Computed values

BaTiO$_3$ (perovskite, 8 f.u. cell, 6 Ca in place of Ba, 6 Hf in place of Ti), single SQS cell, no applied stress, Cc space group by PBEsol (remark: not checked against measurements) => highest zone-center optical phonon (40-atom cell, no LO-TO splitting) 809 cm-1